Calculated properties

Within DFT (PBEsol), HfTi3Zr4O4 (P3m1) is found to have a formation enthalpy of -1.8 eV per atom. Within r2SCAN meta-GGA, a SrHfPt(100) slab (P4/nmm) (film thickness 7.0 Å) is found to have a theoretical band gap of 0.0 eV.